## Si1−xGex (x = 0.90625)–Si heterointerface (substrate: Ge(001))
HSE06 + SOC results
conduction band offset Ec(Si) − Ec(Si0.09375Ge0.90625): -0.774 eV
valence band offset Ev(Si0.09375Ge0.90625) − Ev(Si): 0.466 eV
computed energy gap of Si0.09375Ge0.90625: 0.776 eV
computed energy gap of Si: 0.469 eV

## TiMo3 intermetallic (space group No. 71), (015)-oriented surface
r2SCAN results
E_vac − EF: 3.94 eV

## hexagonal LiPd(10-11)/cubic LaRh2(111) interface
r2SCAN+rVV10 results
work of separation W_sep: 2.59 J/m^2
d_min (film–substrate): 2.53 Å
work function of LiPd minus that of LaRh2: 0.678 eV

## SiC(110) (F-43m) deposited on orthorhombic GdScO3(100)
r2SCAN+rVV10 with HSE06 band edges results
remark: 4f levels left out
valence band offset Ev(SiC) − Ev(GdScO3): 2.65 eV
conduction band offset Ec(SiC) − Ec(GdScO3): -1.41 eV